Computed values

orthorhombic C6H7BrClN (#29) | r²SCAN+rVV10 | Br quadrupolar coupling magnitude 67.1 MHz | position of the highest-frequency peak in the bromine NQR spectrum 36.6 MHz | Vzz at the Cl nucleus 35.1 ×10²¹ V/m² | (Vxx − Vyy)/Vzz at the Cl site 0.10 | Cl quadrupolar coupling magnitude 69.3 MHz | position of the highest-frequency peak in the chlorine NQR spectrum 34.7 MHz
monoclinic C6Cs2FeKN6 (#14) | r²SCAN shifted to the HSE06 gap | principal refractive index at 589 nm (axis inclined 5° to c) 1.59 | RI at 589 nm (along b) 1.60 | refractive index at 589 nm nearly parallel to a* 1.60